First-principles data

* methylated amorphous SiO$_{2}$ as a model for SiOCH, with 2.8 Si–CH$_{3}$ nm⁻² and 1.4 OH nm⁻², reaction [C4H12NSi]* + Ru(dmbd)(CO)3 → [C4H12NSi]Ru(dmbd)(CO)2* + CO (Ru(dmbd)(CO)3 = tricarbonyl(2,3-dimethylbutadiene)ruthenium) at a full inhibitor layer of bis(dimethylamino)dimethylsilane (bound by SiMe2(NMe2)2 + H* → SiC4H12N* + C2H7N; 0.7 per nm²), 1.45 nm² surface unit cell, gas-phase pressure of 10 Pa: transition-state theory on optB88-vdW//r²SCAN+rVV10 (remark: not checked against measurements; an unconfirmed saddle; one patch of a glass that a learned potential made; the slab may have a lower form; with estimated vibrations) Arrhenius activation energy of the reaction from the adsorbed state at 250 °C 1.74 eV, lg(k/s⁻¹) for the reaction starting from the adsorbed state, 250 °C -4.8, log10 of the reverse rate constant in s⁻¹ at 250 °C 7.8, log10 of the reaction probability at 250 °C -16.4
* W(110) (clean surface), reaction Ru(chd)(CO)3 → Ru(chd)(CO)2* + CO* (Ru(chd)(CO)3 = tricarbonyl(1,3-cyclohexadiene)ruthenium), 1.13 nm² surface unit cell, gas-phase pressure of 10 Pa: transition-state theory on optB88-vdW//r²SCAN+rVV10 (remark: r2SCAN+rVV10 missed its lab check on sticking probabilities) Arrhenius activation energy of the reaction from the adsorbed state at 250 °C 0.37 eV, lg(k/s⁻¹) for the reaction starting from the adsorbed state, 250 °C 9.6, log10 of the reverse rate constant in s⁻¹ at 250 °C 7.1, base-10 logarithm of the per-site forward rate in s⁻¹ at 250 °C, assuming no reverse reaction 4.2
* amorphous Si3N4 with 4.3 NH2 and 4.3 NH per nm², reaction N-H* + Ti(NMe2)4 → N-Ti(NMe2)3* + HNMe2 (Ti(NMe2)4 = tetrakis(dimethylamido)titanium), 1.16 nm² cell, gas at 10 Pa: transition-state theory on HSE06-D3(BJ)//r²SCAN+rVV10 (remark: r2SCAN+rVV10 missed its lab check on sticking probabilities; its edge-sharing tetrahedra may be unusually reactive; one patch of a glass that a learned potential made; the slab has a lower form) Arrhenius activation energy of the reaction from the adsorbed state at 250 °C 0.47 eV, lg(k/s⁻¹) for the reaction starting from the adsorbed state, 250 °C 5.8, log10 of the reverse rate constant in s⁻¹ at 250 °C 10.1, log10 of the reaction probability at 250 °C -3.5
* amorphous Al$_{2}$O$_{3}$ film surface with an areal OH density of 7.2/nm², reaction O-H* + MoOF4 → O-MoOF3* + HF at a full inhibitor layer of acetylacetone (enol) (bound by Hacac + OH* → C5H7O2* + H2O; 3.6 per nm²), less one molecule per cell,, 1.11 nm² surface unit cell, gas-phase pressure of 10 Pa: transition-state theory on rev-vdW-DF2//r²SCAN+rVV10 (remark: not checked against measurements; from a constrained structure, not a true saddle; one patch of a glass that a learned potential made; the slab has a lower form; the top may be a constrained point on the way into the layer; with estimated vibrations) Arrhenius activation energy of the reaction from the adsorbed state at 400 °C 0.71 eV, lg(k/s⁻¹) for the reaction starting from the adsorbed state, 400 °C 7.9, log10 of the reverse rate constant in s⁻¹ at 400 °C 5.3, log10 of the reaction probability at 400 °C -3.4
* amorphous HfO$_{2}$ film surface with an areal OH density of 6.7/nm², reaction O-H* + HfCp(NMe2)3 → O-Hf(C5H5)(NMe2)2* + HNMe2 (HfCp(NMe2)3 = (cyclopentadienyl)tris(dimethylamido)hafnium) at a full inhibitor layer of butyl(dimethylamino)dimethylsilane (bound by SiMe2(nBu)(NMe2) + H* → SiC6H15* + C2H7N; 2.5 per nm²), less one molecule per cell,, 1.19 nm² surface unit cell, gas-phase pressure of 10 Pa: transition-state theory on HSE06-D3(BJ)//r²SCAN+rVV10 (remark: not checked against measurements; one patch of a glass that a learned potential made; with estimated vibrations) Arrhenius activation energy of the reaction from the adsorbed state at 250 °C 0.99 eV, lg(k/s⁻¹) for the reaction starting from the adsorbed state, 250 °C -0.2, log10 of the reverse rate constant in s⁻¹ at 250 °C 8.6, log10 of the reaction probability at 250 °C -10.5
* Cu(111) (clean surface), reaction Ru(EtCp)2 → C14H17Ru* + H* (by C-H scission; Ru(EtCp)2 = bis(ethylcyclopentadienyl)ruthenium) at a full inhibitor layer of ethanol (bound by EtOH → C2H5O* + ½ H2; 4.7 per nm²), 1.48 nm² surface unit cell, gas-phase pressure of 10 Pa: transition-state theory on optB88-vdW//r²SCAN+rVV10 (remark: not checked against measurements; an unconfirmed saddle; the inhibitors move aside, over an unknown barrier; with estimated vibrations) Arrhenius activation energy of the reaction from the adsorbed state at 250 °C 1.61 eV, lg(k/s⁻¹) for the reaction starting from the adsorbed state, 250 °C -1.7, log10 of the reverse rate constant in s⁻¹ at 250 °C 6.3, log10 of the reaction probability at 250 °C -13.8
* Ru(0001) (clean surface), reaction Hf(OtBu)4 → C16H35HfO4* + H* (by C-H scission; Hf(OtBu)4 = tetrakis(tert-butoxo)hafnium) at a full inhibitor layer of trimethoxy(propyl)silane (bound by Si(nPr)(OMe)3 → SiC6H15O3* + ½ H2; 1.9 per nm²), less one molecule per cell,, 1.57 nm² surface unit cell, gas-phase pressure of 10 Pa: transition-state theory on r²SCAN+rVV10 (remark: not checked against measurements; with estimated vibrations) Arrhenius activation energy of the reaction from the adsorbed state at 250 °C 0.43 eV, log10 of the attempt frequency for reaction from the adsorbed state in s⁻¹ at 250 °C 11.4, lg(k/s⁻¹) for the reaction starting from the adsorbed state, 250 °C 7.2, log10 of the reverse rate constant in s⁻¹ at 250 °C 3.1, log10 of the reaction probability at 250 °C -2.5
* TiN(111) ending in a complete oxygen layer at the would-be nitrogen sites, with every third O atom bonded to H, reaction O-H* + MoCl5 → O-MoCl4* + HCl, 0.93 nm² surface unit cell, gas-phase pressure of 10 Pa: transition-state theory on r²SCAN+rVV10 (remark: this method missed its lab check on sticking probabilities; includes a rearrangement of the surface; the saddle may be that of another motion) Arrhenius activation energy of the reaction from the adsorbed state at 250 °C 0.95 eV, log10 of the attempt frequency for reaction from the adsorbed state in s⁻¹ at 250 °C 14.1, lg(k/s⁻¹) for the reaction starting from the adsorbed state, 250 °C 4.9
* Mo(110) (clean surface), reaction MoO2Cl2 → MoOCl2* + O* at a full inhibitor layer of methanethiol (bound by MeSH → CH3S* + ½ H2; 7.8 per nm²), 1.54 nm² surface unit cell, gas-phase pressure of 10 Pa: transition-state theory on optB88-vdW//r²SCAN+rVV10 (remark: not checked against measurements; from a constrained structure, not a true saddle; the adsorbed precursor is ionized, so this holds only at about one per cell; the top may be a constrained point on the way into the layer; with estimated vibrations) Arrhenius activation energy of the reaction from the adsorbed state at 400 °C 0.93 eV, lg(k/s⁻¹) for the reaction starting from the adsorbed state, 400 °C 5.2, base-10 logarithm of the per-site forward rate in s⁻¹ at 400 °C, assuming no reverse reaction 0.4
* AlN(0001) with 3/4 ML NH$_{2}$ and 1/4 ML NH$_{3}$ on the top-layer Al atoms, reaction N-H* + butanal → N-(butanal·H)*, 1.00 nm² surface unit cell, gas-phase pressure of 10 Pa: transition-state theory on HSE06-D3(BJ)//r²SCAN+rVV10 (remark: r2SCAN+rVV10 missed its lab check on sticking probabilities; a lower, reacted state exists; the polar slab has an unscreened field) Arrhenius activation energy of the reaction from the adsorbed state at 250 °C 0.73 eV, lg(k/s⁻¹) for the reaction starting from the adsorbed state, 250 °C 3.6, log10 of the reverse rate constant in s⁻¹ at 250 °C 10.6, base-10 logarithm of the per-site forward rate in s⁻¹ at 250 °C, assuming no reverse reaction -5.0